Calculated properties

With DFT-PBEsol, we obtain for PtAg3 (C2/m) a formation energy from the elements of 0.00 eV/atom. Calculations on Sn7Si (R3m) (-0.75% biaxial strain in the (11-20) plane) with PET-OMAD-S (machine-learned potential) yield a lowest ω_opt(Γ) (< 0 if imaginary) of 24.30 1/cm. With DFT-r2SCAN, we obtain for MgCd2Se2Te (Imm2) a static dielectric constant of 9.1. With MACE-MPA-0 (machine-learned potential), we obtain for K2AcLaS4 (P2/m) (remark: without LO-TO splitting) a highest-frequency Γ mode without LO–TO splitting of 242 1/cm. With HSE12s, we obtain for V3Mo3Ge2Si (P-62m) (on the lattice of Ti3Mo3Ge2Si) a calculated E_g of 0.00 eV. Calculations on ZnSnSbP (Cc) with PET-OMAD-S (machine-learned potential) yield a K_0 of 56 GPa. Calculations on MgZrBi (P4/nmm) with optB86b-vdW yield an electronic DOS in a window of about ±0.4 eV centered on the Fermi energy of 0.439 states/eV per atom. With r2SCAN+D3(BJ)-ATM, we obtain for SiGe3N4O2 (P1) a direction-averaged optical dielectric constant of 3.816 and an orientationally averaged refractive index in the long-wavelength limit of 1.953.